According to r2SCAN on r2SCAN+rVV10 geometries, an O atom (bonded to C and Zr; one of 4 alike) of gaseous tetrakis(tert-butoxo)zirconium (Zr(OtBu)4) (isolated molecule) has a Bader charge of O (ground state) of -1.26 e and a Bader charge of O (with the core hole, counting its charge) of -0.73 e.
At the PBEsol level, a single Mo adatom on W(110) with 0.25 ML Pb substituted into the top layer (remark: not checked against measurements; the adatom is metastable, as it's lower once it enters or rearranges the surface; the added element's arrangement is assumed) shows a hopping diffusion barrier in the easiest direction of 1.822 eV and a barrier for exchange with a surface atom of 1.739 eV.